Simulation summary

r2SCAN run on InGaZnO4 (amorphous, low density, 5.24 g/cm³), O atom (bonded to 2 In, 1 Ga and 1 Zn; 2.63 Å from the defect) at interstitial H (charge +1; as a hydroxyl; nearest metals Zn at 2.4 Å, In at 2.6 Å, Zn at 2.6 Å, Zn at 2.8 Å and In at 2.9 Å) (remark: such values missed their lab check; a learned potential made the glass) finished: nuclear quadrupole coupling constant C_Q of ¹⁷O = 3.26 MHz, ηQ = 0.41